Calculated properties

With DFT-LDA, we obtain for orthorhombic K$_{2}$BiSbF$_{12}$ [Cmmm, orthorhombic] an orientationally averaged effective hole mass (harmonic average) of 4.828 m₀, a Γ-point frequency of the computational cell's topmost phonon branch of 648.1 cm-1 and an excess enthalpy over a mechanical mixture of P42/mcm KBiF$_{6}$ and P42/mcm KSbF$_{6}$ of 0.832 meV per atom.
Calculations on orthorhombic Lu$_{2}$ScTaO$_{7}$ [Ama2, orthorhombic] with r²SCAN yield an orientationally averaged effective hole mass (harmonic average) of 1.732 m₀.
With DFT-LDA, we obtain for a nanosheet of alpha-Bi$_{2}$Se$_{3}$ (1 layer) an orientationally averaged effective hole mass (harmonic average) of 0.612 m₀.
Calculations on tetragonal ordered Hf$_{0.5}$Zr$_{0.5}$Ge$_{0.5}$Si$_{0.5}$O$_{4}$ [I-4, tetragonal] with GGA-PBEsol (remark: doubtful) yield an orientationally averaged effective hole mass (harmonic average) of 1.481 m₀.
Calculations on rhombohedral Cu$_{3}$TaSeS$_{3}$ [R3m, rhombohedral] with DFT-LDA yield an orientationally averaged effective hole mass (harmonic average) of 0.700 m₀.
Calculations on In4GaAlP6 [Pm] with GGA-PBE yield an orientationally averaged effective hole mass (harmonic average) of 0.162 m₀ and an excess enthalpy over a mechanical mixture of Pm Ga$_{5}$AlP$_{6}$ and Pm In$_{5}$AlP$_{6}$ of 10.56 meV per atom.
With rev-vdW-DF2, we obtain for a nanosheet of monoclinic ordered GeS$_{0.5}$Se$_{0.5}$ [P2$_{1}$/m, monoclinic] (3 layers) an orientationally averaged effective hole mass (harmonic average) of 0.692 m₀.
Calculations on rhombohedral ordered In$_{0.8}$Ga$_{0.2}$P [R3m, rhombohedral] with r²SCAN yield an orientationally averaged effective hole mass (harmonic average) of 0.179 m₀.
With PBE+D3(BJ), we obtain for a nanosheet of tetradymite (Bi$_{2}$Te$_{2}$S) (1 layer) an orientationally averaged effective hole mass (harmonic average) of 0.340 m₀.
With GGA-PBEsol, we obtain for Ga5AlP3As3 [Pm] an orientationally averaged effective hole mass (harmonic average) of 0.166 m₀, a Voigt–Reuss–Hill shear modulus of 46.88 GPa, a Hill-averaged Young's modulus of 117.0 GPa, a Poisson's ratio (Voigt–Reuss–Hill average) of 0.248, a Vickers hardness predicted by an empirical model of 7.079 GPa and a longitudinal wave velocity of the polycrystalline aggregate of 5.583 km s⁻¹.
Calculations on a nanosheet of rhombohedral BiSbTe$_{3}$ [R3m, rhombohedral] (1 layer) with DFT-LDA yield an orientationally averaged effective hole mass (harmonic average) of 0.352 m₀.
Calculations on a nanosheet of ordered MoTe$_{0.25}$Se$_{0.25}$S$_{1.5}$ with GFN1-xTB (tight binding) yield an orientationally averaged effective hole mass (harmonic average) of 1.936 m₀.
Calculations on a nanosheet of orthorhombic WSeTe [Pnnm, orthorhombic] (1 layer) with DFT-LDA yield an orientationally averaged effective hole mass (harmonic average) of 0.452 m₀.
Calculations on trigonal ordered Ge$_{0.25}$Sn$_{0.25}$Si$_{0.5}$O$_{2}$ [P3, trigonal] with PBE+D3 (remark: doubtful) yield an orientationally averaged effective hole mass (harmonic average) of 2.352 m₀.
With GGA-PBEsol, we obtain for rock-salt LiCl [Fm-3m, cubic] an orientationally averaged effective hole mass (harmonic average) of 1.144 m₀.
Calculations on orthorhombic ordered Sn$_{0.5}$Ge$_{0.25}$Si$_{0.25}$O$_{2}$ [Imm2, orthorhombic] with r²SCAN yield an orientationally averaged effective hole mass (harmonic average) of 1.397 m₀, a Voigt–Reuss–Hill shear modulus of 109.8 GPa and a Hill-averaged Young's modulus of 283.2 GPa.
With GGA-PBE, we obtain for FeTeS [Pmn21] an orientationally averaged effective hole mass (harmonic average) of 0.731 m₀, a Voigt–Reuss–Hill shear modulus of 86.02 GPa, a Hill-averaged Young's modulus of 206.1 GPa, a Poisson's ratio (Voigt–Reuss–Hill average) of 0.198 and a longitudinal wave velocity of the polycrystalline aggregate of 5.769 km s⁻¹.
Calculations on monoclinic SnPtS$_{4}$ [P2/m, monoclinic] with PW91 yield an orientationally averaged effective hole mass (harmonic average) of 0.454 m₀.
With PBE+D3(BJ), we obtain for a nanosheet of rhombohedral GaTe [R3m, rhombohedral] (3 layers) an orientationally averaged effective hole mass (harmonic average) of 1.045 m₀.
With BLYP, we obtain for BiSbAsPO10 [P1] an orientationally averaged effective hole mass (harmonic average) of 2.446 m₀.
Calculations on tetragonal Hf$_{2}$ZrSnO$_{8}$ [I-42m, tetragonal] with PBE+D3(BJ) yield an orientationally averaged effective hole mass (harmonic average) of 1.549 m₀ and a Γ-point frequency of the computational cell's topmost phonon branch of 692.1 cm-1.
With PBE+D3(BJ), we obtain for a nanosheet of rhombohedral InGaSe$_{3}$ [R3m, rhombohedral] (1 layer) an orientationally averaged effective hole mass (harmonic average) of 0.478 m₀.
Calculations on trigonal Ga$_{3}$Al$_{3}$As$_{2}$PSb$_{3}$ [P31m, trigonal] with PBE+D3(BJ) yield an orientationally averaged effective hole mass (harmonic average) of 0.152 m₀, an excess enthalpy over a mechanical mixture of P3m1 GaAlAsSb and P3m1 GaAlPSb of -1.520 meV per atom, a Voigt–Reuss–Hill shear modulus of 35.85 GPa, a Hill-averaged Young's modulus of 90.22 GPa, a Γ-point frequency of the computational cell's topmost phonon branch of 378.8 cm-1 and a Poisson's ratio (Voigt–Reuss–Hill average) of 0.258.
With r²SCAN, we obtain for orthorhombic SnWO$_{5}$ [Pmc2$_{1}$, orthorhombic] (remark: doubtful) an orientationally averaged effective hole mass (harmonic average) of 2.490 m₀.